| crystal | symmetry | system | functional | net spin moment [μB/atom] |
|---|---|---|---|---|
| Co8NiIr | P3m1 | - | rMS-RPBEl | 1.5 |
| TiFe2Ga | Fm-3m | +1.5% biaxial strain in the (001) plane | MS1 | 0.2 |